Simulation summary

Task: estimate the hybrid DFT (HSE06) result for Ba3N4W [Pbca, no. 61].
Answer: atomic volume 21.7 Å^3/atom

Task: estimate the r2SCAN+rVV10 result for Ce3HgO [Pm-3m].
Answer: net magnetization 0.00 μ_B/atom

Task: estimate the DFT (r2SCAN) result for Ni2Si3 [P-3m1].
Answer: formation energy from the elements -0.20 eV atom⁻¹

Q: What does DFT (r2SCAN) give for Al3CuSc2 [P63/mmc, no. 194] (elements: metals)?
A: The formation energy of the most stable exchange antisite pair is 0.20 eV.

Q: What does DFT (r2SCAN) give for CaF4Mg [P21/c, no. 14]?
A: The high-frequency dielectric constant ε∞ (r2SCAN) is 2.07.

Q: What does DFT (r2SCAN) give for Mg2SeS [R-3m]?
A: The formation energy from the elements is -1.56 eV atom⁻¹.

Q: What does r2SCAN+rVV10 give for the (0001) HfO3Sn surface [R-3, no. 148]?
A: The VBM depth below vacuum is 5.27 eV.

Q: What does RPA, on RPBE's structures give for the (001) Cd3In3Zr2 surface [Pmmm, no. 47]?
A: The ΔE_ads of CO at the RPA level is -1.51 eV.